Computed values

- L12 Fe3Ga in Pm-3m, spins up-up-down: r2SCAN (remark: doubtful) relative energy ΔE (FM start = 0) 347.6 meV per Fe atom
- InFe2Ti in P4/mmm, #123, spiral magnetic structure, 90° turn angle: r2SCAN (remark: doubtful) relative energy ΔE (FM start = 0) 79.49 meV per Fe atom
- AlCuFe in P4/nmm, #129, AFM ↑↓↑↓: PBEsol (remark: doubtful) relative energy ΔE (FM start = 0) 250.1 meV per Fe atom
- TlFe2Te3 in Cmcm, #63, up-up-down-down magnetic structure: MS0 (remark: doubtful) relative energy ΔE (FM start = 0) -6.388 meV per Fe atom
- Ir2Fe in P-3m1, #164, up-up-down spin configuration: BEEF-vdW (remark: doubtful) relative energy ΔE (FM start = 0) 30.25 meV per Fe atom
- FeBaO2H in P4/mmm, #123, up-up-down spin configuration: LDA (remark: doubtful) relative energy ΔE (FM start = 0) -61.75 meV per Fe atom
- FeCaTeO6 in P312, #149, up-up-down spin configuration: HSE06 (remark: doubtful) relative energy ΔE (FM start = 0) -0.310 meV per Fe atom
- FeB in Pnma, spins 90° spiral: LDA (remark: doubtful) relative energy ΔE (FM start = 0) 77.28 meV per Fe atom
- FeCu2SiS4 in Pmn2_1, #31, up-up-down-down magnetic structure: B1WC (remark: doubtful) relative energy ΔE (FM start = 0) -15.71 meV per Fe atom